| Formula | Case | Method | Remark | Result |
|---|---|---|---|---|
| α-cristobalite SiO2(101) with 2.4 OSiMe3 and 2.4 OH per nm² | O atom (in CO2; bonded to C, and to Si of the surface; accepting an H bond from O) of reacted CO2 (turned into C2H3O2 (with CH3 from the slab, on Si)), coverage 0.61 per nm² | r2SCAN ΔSCF on r2SCAN+rVV10 geometries | its lab check passed, but had no case like this; one of several forms of this termination; other products may be lower | BE(O 1s) relative to E_vac of the surface prior to adsorption (single-line experimental calibration) 538.03 eV; O 1s core-level shift with respect to the substrate line 0.76 eV; initial-state O 1s chemical shift referenced to the substrate signal 0.98 eV; final-state (screening) contribution to the O 1s binding energy shift from the substrate line -0.22 eV |
| hydroxylated (-111) surface of monoclinic HfO2 with 2.3 terminal and 2.3 bridging OH groups per nm² | O atom (bonded to C, and to Hf of the surface; accepting an H bond from O) of intact adsorbed acetylacetone (enol), coverage 0.76 per nm² | HSE06 ΔSCF on r2SCAN+rVV10 geometries | its lab check passed, but had no case like this; at best metastable, as a reacted form is lower; a bond of the surface opens | BE(O 1s) relative to E_vac of the surface prior to adsorption (single-line experimental calibration) 536.08 eV; O 1s core-level shift with respect to the substrate line 0.88 eV |
| amorphous Al2O3 with 7.2 OH per nm² | surface O atom (bonded to 2 Al, and to C of the adsorbate; 0.9 Å below the adsorbate-free surface's top heavy atom) beside reacted CH2 (turned into CH3 (with H from the slab, on O)), coverage 0.90 per nm² | r2SCAN ΔSCF on r2SCAN+rVV10 geometries | one small patch, and a learned potential made the glass; the surface is metastable, as it has a lower form; other products may be lower | BE(O 1s) relative to E_vac of the surface prior to adsorption (single-line experimental calibration) 537.64 eV; O 1s core-level shift with respect to the substrate line 1.61 eV; initial-state O 1s chemical shift referenced to the substrate signal 1.05 eV; final-state (screening) contribution to the O 1s binding energy shift from the substrate line 0.56 eV |